Calculated properties

Calculations on Ni2TeS6 [#162] with DFT (LDA) yield a N(E) within ~0.4 eV of EF of 0.540 states/eV per atom.
Calculations on the Nb-Ir compound NbIr3 [#194] with WC yield a N(E) within ~0.4 eV of EF of 0.427 states/eV per atom.
Calculations on Ca2Pd4SnGeSi2 [#99] (superlattice with a 1 + 1 repeat) with AM05 yield a N(E) within ~0.4 eV of EF of 0.510 states/eV per atom.
With SCAN, we obtain for LaPdGa2Ge (lanthanum palladium gallium germanide) [#44] a N(E) within ~0.4 eV of EF of 0.257 states/eV per atom.
With WC, we obtain for beta-Ti3Au a N(E) within ~0.4 eV of EF of 1.115 states/eV per atom.
Calculations on NbMoB4 (niobium molybdenum boride) [#191] (superlattice with a 2 + 2 repeat) with TPSS yield a N(E) within ~0.4 eV of EF of 0.429 states/eV per atom.
With DFT-r2SCAN, we obtain for MgCu2SnTe4 (magnesium copper tin telluride) [#111] a N(E) within ~0.4 eV of EF of 0.206 states/eV per atom.
Calculations on Sr3Pb3Sn2O2 [R-3m] (2 + 2 superlattice) with r2SCAN+rVV10 yield a N(E) within ~0.4 eV of EF of 0.273 states/eV per atom.